Simulation summary

formula & symmetry & case & method & remark & result \\
\hline
ordered LaCu2As0.5P1.5 & Amm2 & - & DFT (PBEsol) & - & N(E) within ~0.4 eV of EF 0.358 states/eV per atom; mixing enthalpy with respect to I4/mmm LaCu2P2 and I4/mmm LaCu2As2 1.090 meV per atom \\
La2Pd4Al3Si & P-4m2 & neutral Al on the La site (Al_La), 30-atom host supercell & DFT (PBEsol) & - & N(E) within ~0.4 eV of EF 0.583 states/eV per atom \\
Ba2Au5Ga & I4mm & (100) surface, 16.3 Å film & optB88-vdW & doubtful & N(E) within ~0.2 eV of EF 0.355 states/eV per atom \\
W2Al5 & P4/mbm & neutral Al vacancy (V_Al) (site 2 of 2), 42-atom host supercell, W-rich regime & PET-OMat-S (machine-learned potential) & doubtful: a label or description may not fit the structure that was computed & ΔEf 1.26 eV \\
β-MoB2 & R-3m & Ti substituting for Mo, 1 in 8 & r2SCAN+SOC & - & N(E) within ~0.4 eV of EF 0.277 states/eV per atom \\
Mg3Y3RhAgCu & P3 & neutral Mg vacancy (V_Mg), 27-atom host supercell & DFT (r2SCAN) & - & average outward displacement of the defect's nearest neighbors -0.009 Å; maximum change in position of a host atom 0.177 Å \\
TiRuSi & P-62m & - & SG4 & - & theoretical E_gap 0.00 eV \\
Ta2WGe3Si3 (001) & C2 & 19.8 Å thick & optB88-vdW & - & N(E) within ~0.2 eV of EF 0.462 states/eV per atom \\